Computed values

[PBEsol] InGa3P2Sb2 in P-4m2, -1% biaxial strain in the (001) plane: lowest q = 0 optical phonon frequency ν_opt (minus sign if imaginary) = 45.96 cm^-1
[HSE06] lead zinc selenide (PbZnSe2) in R3m: calculated lowest direct band-gap energy E_dir = 1.851 eV
[HISS] yttrium iron gallium carbide (YFe2Ga2C) in P4/mmm: lowest q = 0 optical phonon frequency ν_opt (minus sign if imaginary) = 136.0 cm^-1
[PET-OMat-S (machine-learned potential)] hafnium nickel silicide (HfNiSi4) in R-3m (remark: without LO-TO splitting): ω_max(Γ) = 393 cm^-1
[HSE06] MgHgGe2As4 in I-4, uniaxial strain ε = -2.4% along [001]: calculated lowest direct band-gap energy E_dir = 0.612 eV, elastic strain energy = 2.176 meV per atom, longitudinal stress in uniaxial tension (+) or compression (−) = -1.127 GPa
[PBEsol] Au2NiSn intermetallic in P4/mmm: lowest q = 0 optical phonon frequency ν_opt (minus sign if imaginary) = 30.69 cm^-1
[PBEsol] TaAsS in P21/c: average of the 3 shortest interatomic distances from the S site = 2.444 Å
[mBEEF] rubidium sodium magnesium selenide (RbNaMgSe2) in I-4m2: mean atomic volume = 29 Å³/atom